First-principles data

WS2, freestanding sheet, double layer, interlayer rotation 180°, S at the W top site | DFT (LDA) | theoretical smallest direct gap: 1.952 eV
triclinic Li4TeSeO6 (P1), periodic 2/2 multilayer | DFT (LDA) | theoretical density: 4.048 g/cm^3 | nearest-neighbor distance averaged over all atoms: 1.845 Å | unit-cell edge length a: 5.272 Å | unit-cell parameter b: 5.273 Å | lattice constant c: 11.20 Å | avg. distance from Te to its 3 NNs: 1.892 Å
hexagonal RbNaLi2Se4 (P-6m2), periodic 1/1 multilayer | PBE+D3(BJ) | electron effective mass m*: 0.56 m₀
CrMo (Cmme), 2 + 2 superlattice | DFT-PBEsol | average DOS within approximately ±0.4 eV of the Fermi level: 0.820 states/eV per atom | unscreened plasma energy averaged over polarisation directions: 7.257 eV | (ρλ)_avg over directions: 6.042 10⁻¹⁶ Ω m²
BaSrTi2O6 (Pmma), 2 + 2 superlattice | PET-MAD-S 1.6+D3(BJ) (machine-learned potential) | mean atomic volume: 12 A^3/atom
monoclinic HfTiZr2N4 (Cm), periodic 1/1 multilayer | DFT-PBE | formation energy: -1.7 eV atom⁻¹
trigonal CdHgZn2S4 (P3m1), periodic 1/1 multilayer | DFT-PBEsol | directionally averaged hole effective mass (harmonic mean): 0.329 m₀
face-centered cubic Pd | DFT (r2SCAN) (remark: doubtful) | average DOS within approximately ±0.4 eV of the Fermi level: 1.590 states/eV per atom
CoNiPtCu3 (P3m1), 1 + 1 superlattice | WC | average DOS within approximately ±0.4 eV of the Fermi level: 0.730 states/eV per atom | spin polarization near EF: -52.30 % | highest spin moment of any atom: 1.770 Bohr magnetons
orthorhombic SnSi2Ge3 (Imm2) | DFT (LDA) | mean atomic volume: 23 A^3/atom
YCl, freestanding sheet, double layer, interlayer rotation 180°, Cl at the Y top site | vdW-DF2 | binding energy per unit area between the two layers: 0.299 J m⁻²
Bi2SeTe2, freestanding sheet, double layer, interlayer rotation 180°, Te at the Se top site | MS2 (remark: doubtful) | E_vac − E_CBM: 5.3 eV